First-principles data

O-vacancy defect near the interface of an amorphous Y$_{2}$O$_{3}$ film on amorphous SiO$_{2}$ (interface 1, depth 3.0 Å into a-SiO$_{2}$, 2 silicon neighbors) was studied in HSE06 (remark: one site in one model; shallow levels aren't counted; a nearby site is lower; a lower state of another sort isn't counted; includes a wider rearrangement of the stack), where its stable charge with the Fermi level at the VBM of amorphous Y2O3 equals 2 e and its stable charge with the Fermi level at the CBM of amorphous Y2O3 equals 0.00 e.